Calculated properties

formula, case, theory, remark, segregation energy from a substitutional site in bulk Ru (negative if bound) [eV]
Sn impurity at the (11-23) symmetric tilt boundary with [1-100] tilt axis in hexagonal close-packed Ru, "solute on the Ru site 2.0 Å away from the interface plane, boundary area of 0.83 nm² per solute atom", DFT-r2SCAN, this method missed its lab check, -0.26